Computed values

Formula  Symmetry  Functional  Remark  Enthalpy of formation [eV/atom]
CsKPdI$_{4}$  Pmmm  WC  doubtful: it includes the strain energy of another functional's geometry  -1.12